Simulation summary

Q: What does DFT-LDA give for antiperovskite Sr3SnO (Pm-3m)?
A: The volume per atom is 25.4 Å3/atom.